Simulation summary

crystal & system & method & remark & result \\
\hline
wz-GaN:Ca,Nb with 4.17% Ca and 2.08% Nb as percentages of all cation sites & zero stress, one Ga45Ca2NbN48 special quasirandom structure (SQS), single-domain & hybrid DFT (HSE06) & not checked against measurements & piezoelectric modulus e33 0.84 C/m²; piezoelectric modulus e31 -0.40 C/m²; piezoelectric modulus e15 -0.28 C/m²; piezoelectric modulus e31,f of a laterally clamped film -0.64 C/m² \\
wurtzite ZnO doped with 8.33% Be on the cation sites & (0001) film, +2% epitaxial strain, one Zn44Be4O48 SQS supercell, single-domain state & DFT (PBEsol) & not checked against measurements & piezoelectric modulus e33 1.50 C/m²; piezoelectric modulus e31 -0.45 C/m²; piezoelectric modulus e15 -0.40 C/m²; piezoelectric modulus e31,f of a laterally clamped film -1.25 C/m² \\
wurtzite Al0.67Sc0.33N doped with 16.7% Ga on the cation sites & (0001) film, +1% epitaxial strain, one Al24Sc16Ga8N48 SQS supercell, single-domain state & DFT (PBEsol) & not checked against measurements & piezoelectric modulus e33 2.84 C/m²; piezoelectric modulus e31 -0.71 C/m²; piezoelectric modulus e15 -0.20 C/m²; piezoelectric modulus e31,f of a laterally clamped film -2.79 C/m² \\
polar orthorhombic (Pca21) HfO2 with Ni on 3.12% of the cation sites and compensating vacancies on 1.56% of the O sites & stress-free, one quasi-random Hf31NiO63 cell, single domain, axis 1 the long one and 3 along the polarization as counted from fluorite & r2SCAN+rVV10 & not checked against measurements & piezoelectric modulus e33 -1.27 C/m²; piezoelectric modulus e31 -1.42 C/m²; piezoelectric modulus e32 -1.36 C/m²; piezoelectric modulus e15 -0.23 C/m²; piezoelectric modulus e24 0.59 C/m² \\
wz-GaN:Be,Si with 12.5% Be and 12.5% Si as percentages of all cation sites & zero stress, one Ga36Be6Si6N48 special quasirandom structure (SQS), single-domain & DFT (LDA) & not checked against measurements & piezoelectric modulus e33 0.66 C/m²; piezoelectric modulus e31 -0.42 C/m²; piezoelectric modulus e15 -0.28 C/m²; piezoelectric modulus e31,f of a laterally clamped film -0.58 C/m² \\
Pca2₁ HfO2 & (011) film, -3% biaxial strain, single domain, axis 1 = long axis, axis 3 ∥ P (fluorite reference) & DFT (LDA) & not checked against measurements & piezoelectric modulus e33 -1.79 C/m²; piezoelectric modulus e31 -0.69 C/m²; piezoelectric modulus e32 -1.20 C/m²; piezoelectric modulus e15 0.08 C/m²; piezoelectric modulus e24 0.99 C/m² \\
wurtzite AlN doped with 8.33% Ga on the cation sites & zero stress, one Al44Ga4N48 special quasirandom structure (SQS), single-domain & r2SCAN+rVV10 & not checked against measurements & piezoelectric modulus e33 1.42 C/m²; piezoelectric modulus e31 -0.58 C/m²; piezoelectric modulus e15 -0.32 C/m²; piezoelectric modulus e31,f of a laterally clamped film -0.97 C/m² \\
HfO2:Sn (polar orthorhombic, Pca2_1) with Sn on 3.12% of cation sites and 1.56% of O sites vacant, the vacancies uncompensated & zero stress, single Hf31SnO63 SQS, single domain, axis 1 ∥ long axis, axis 3 ∥ P (fluorite reference) & DFT (LDA) & not checked against measurements & piezoelectric modulus e33 -1.39 C/m²; piezoelectric modulus e31 -1.32 C/m²; piezoelectric modulus e32 -1.47 C/m²; piezoelectric modulus e15 -0.19 C/m²; piezoelectric modulus e24 0.70 C/m² \\
polar orthorhombic (Pca21) Hf0.5Zr0.5O2 with Ge on 6.25% of the cation sites & (111) film at -2% biaxial strain, one quasi-random Hf15Zr15Ge2O64 cell, single domain, axis 1 the long one and 3 along the polarization as counted from fluorite & DFT (LDA) & not checked against measurements & piezoelectric modulus e33 -2.52 C/m²; piezoelectric modulus e31 -1.80 C/m²; piezoelectric modulus e32 -2.18 C/m²; piezoelectric modulus e15 -0.27 C/m²; piezoelectric modulus e24 0.99 C/m² \\
polar Pca2₁ Hf0.5Zr0.5O2 containing Ga on 6.25% of cation sites together with compensating O-site vacancies on 1.56% of O sites & Hf15Zr15Ga2O63 SQS (one configuration), (001) film, in-plane strain 0% biaxial, single domain, long axis labelled 1, polarization axis labelled 3 with its sense taken from the fluorite parent & DFT (PBEsol) & not checked against measurements & piezoelectric modulus e33 -1.17 C/m²; piezoelectric modulus e31 -1.38 C/m²; piezoelectric modulus e32 -1.52 C/m²; piezoelectric modulus e15 -0.23 C/m²; piezoelectric modulus e24 0.91 C/m² \\
wurtzite GaN doped with 16.7% In on the cation sites & (0001) film, 0% epitaxial strain, one Ga40In8N48 SQS supercell, single-domain state & DFT (r2SCAN) & not checked against measurements & piezoelectric modulus e33 0.83 C/m²; piezoelectric modulus e31 -0.45 C/m²; piezoelectric modulus e15 -0.31 C/m²; piezoelectric modulus e31,f of a laterally clamped film -0.67 C/m² \\
polar Pca2₁ ZrO2 containing Mg on 6.25% of cation sites together with compensating O-site vacancies on 3.12% of O sites & zero stress, single Zr30Mg2O62 SQS, single domain, axis 1 ∥ long axis, axis 3 ∥ P (fluorite reference) & hybrid DFT (HSE06) & not checked against measurements & piezoelectric modulus e33 -0.65 C/m²; piezoelectric modulus e31 -0.83 C/m²; piezoelectric modulus e32 -1.32 C/m²; piezoelectric modulus e15 -0.06 C/m²; piezoelectric modulus e24 0.74 C/m² \\